DFT results

r2SCAN+rVV10 gives Ni2CuSn (F-43m) (at 3 GPa) a theoretical VBM–CBM gap of 0.0 eV.

LDA gives In2Pt3 (P63/mmc) (under uniaxial strain of -2.25% in the [0001] direction) a density of states within about 0.4 eV of the Fermi energy of 0.199 states/eV per atom.